Calculated properties

Formula  Space group  Case  Method  Remark  Result  observed
Mg3NiO4  Pm-3m  -  r²SCAN+U  -  ρ 4.38 g/cm^3; formation energy with respect to competing phases -5 meV/atom  -
monoclinic AlGa2FeN4  P21  -  DFT-r2SCAN  -  largest site-resolved magnetic moment 3.50 μ_B; net magnetization 0.00 T; energy of the lowest non-ferromagnetic order relative to the ferromagnetic state -247.4 meV per magnetic atom  -
trigonal In4KAs3  P-3m1  -  r²SCAN+rVV10  -  volume 29.4 Å3/atom  -
triclinic Sb2SiSe7  P-1  -  r²SCAN+rVV10  -  ρ 4.36 g/cm^3; formation energy with respect to competing phases 75 meV/atom; crystal binding energy relative to isolated atoms 3.15 eV per atom  -
D019 GaMn3  -  -  DFT-r2SCAN  -  ρ 6.70 g/cm^3; formation energy with respect to competing phases 19 meV/atom; crystal binding energy relative to isolated atoms 3.28 eV per atom; electronic density of states at the Fermi level N(EF) 0.59 per eV per atom  GaMn3 (tetragonal, I4/mmm): density = 7184 kg/m³ (300 K, from X-ray cell)
Ba2OsO3N  Cmcm  -  the RPA on the volume (on r²SCAN's orbitals)  -  RPA equilibrium volume 15.11 Å3/atom  -
tetragonal AlGa2Fe  P-421m  -  DFT-r2SCAN  -  ρ 5.98 g/cm^3; formation energy with respect to competing phases -5 meV/atom; crystal binding energy relative to isolated atoms 3.63 eV per atom  -
triclinic MnF6  P-1  -  r²SCAN+U+rVV10  -  largest site-resolved magnetic moment 1.80 μ_B; net magnetization 0.14 T; energy of the lowest non-ferromagnetic order relative to the ferromagnetic state 8 meV per magnetic atom  -
orthorhombic WHfCuS4  Imm2  -  DFT-r2SCAN  -  net spin moment 0.00 Bohr magnetons per atom  -
Y2Ge3N4  P-4m2  -  DFT-r2SCAN  -  ρ 5.54 g/cm^3; formation energy with respect to competing phases 173 meV/atom; crystal binding energy relative to isolated atoms 5.10 eV per atom; electronic density of states at the Fermi level N(EF) 0.09 per eV per atom  -
rhombohedral Co6CrW4Si  R-3m  -  DFT-PBEsol  -  net spin moment 0.00 Bohr magnetons per atom  -
orthorhombic In2SiO3  Pmma  -  DFT-r2SCAN  -  ρ 4.82 g/cm^3; formation energy with respect to competing phases 164 meV/atom; crystal binding energy relative to isolated atoms 4.87 eV per atom; electronic density of states at the Fermi level N(EF) 0.07 per eV per atom  -
trigonal RbAlSe2O8(10-12) slab  P-3  -  DFT-r2SCAN  -  surface energy per unit area 0.36 J/m^2  -
cubic Mn3BeO4  P-43m  -  r²SCAN+U  -  theoretical band gap Eg 1.31 eV  -
trigonal Fe4Ge3  P-3m1  -  DFT-r2SCAN  the magnetic order is undecided  largest site-resolved magnetic moment 2.42 μ_B; net magnetization 0.53 T; spin polarization ratio at the Fermi energy (absolute value) 5 %; energy of the lowest non-ferromagnetic order relative to the ferromagnetic state -12 meV per magnetic atom  -
Sc5Ir2Bi  I4/mcm  -  the RPA on formation and cohesion (on r²SCAN's orbitals)  -  RPA formation energy -0.74 eV per atom; cohesive energy in the random-phase approximation 5.33 eV per atom  -
BaMoO3F2  P-1  (001) surface  DFT-r2SCAN  -  surface energy per unit area 0.31 J/m^2  -
hexagonal MoBeN2  P63mc  -  AFQMC on cohesion (with the RPA's size correction)  -  cohesive energy from auxiliary-field quantum Monte Carlo 5.86 eV per atom; fraction of the cohesive energy due to electron correlation 61 %  -
monoclinic Ta2MgO5  C2/m  -  DFT-r2SCAN  the magnetic order is undecided  net spin moment 0.12 Bohr magnetons per atom  -
tetragonal Ag2BaSiS4  I-42m  -  DFT-r2SCAN  -  enthalpy of formation -1.07 eV per atom  -
Ti2VFe  Fm-3m  -  DFT-PBEsol  -  bulk modulus B0 161 GPa  -
monoclinic Nb2Se5  P21/m  -  r²SCAN+rVV10  -  ρ 6.14 g/cm^3; formation energy with respect to competing phases 35 meV/atom; crystal binding energy relative to isolated atoms 4.72 eV per atom; electronic density of states at the Fermi level N(EF) 0.18 per eV per atom  -
monoclinic CuFeAsI  P21/c  -  r²SCAN+rVV10  -  ρ 6.55 g/cm^3; formation energy with respect to competing phases 80 meV/atom; crystal binding energy relative to isolated atoms 3.51 eV per atom; electronic density of states at the Fermi level N(EF) 0.07 per eV per atom  -
trigonal AlBe5Ni12Si6  P3  -  DFT-r2SCAN  -  bulk modulus B0 200 GPa  -
trigonal Sc3O4  P321  -  DFT-r2SCAN  -  ρ 3.92 g/cm^3; formation energy with respect to competing phases 80 meV/atom; crystal binding energy relative to isolated atoms 6.94 eV per atom; electronic density of states at the Fermi level N(EF) 0.06 per eV per atom  -
triclinic BiSbSe4  P1  -  r²SCAN+rVV10  -  ρ 6.28 g/cm^3; formation energy with respect to competing phases 36 meV/atom; crystal binding energy relative to isolated atoms 2.96 eV per atom  -
MgMn2F6  P42/mnm  double counting: following, bands: r2scan, kelvin: 600  r²SCAN+DMFT at 600 K, paramagnetic  -  DMFT band gap in the paramagnetic phase 6.2 eV; max. long-lived local moment mz (DMFT, PM phase) 4.93 μ_B; largest equal-time local moment ⟨m_z²⟩^(1/2) from dynamical mean-field theory (DMFT) 4.93 μ_B  -
orthorhombic Mg3CuO4  Cmmm  -  r²SCAN+U  -  largest site-resolved magnetic moment 0.71 μ_B; net magnetization 0.00 T; energy of the lowest non-ferromagnetic order relative to the ferromagnetic state -2 meV per magnetic atom  -
orthorhombic VZrO3  Pnma  -  r²SCAN+U  -  ρ 5.80 g/cm^3; formation energy with respect to competing phases 85 meV/atom  -
monoclinic copper(II) fluoride  -  -  r²SCAN+rVV10  -  net spin moment 0.00 Bohr magnetons per atom  -
trigonal Be4MgCaP4  P-3m1  -  r²SCANh  -  volume 15.1 Å3/atom  -
rhombohedral RhGaO3  R3c  non-spin-polarized  r²SCAN+U  -  volume 10.2 Å3/atom  -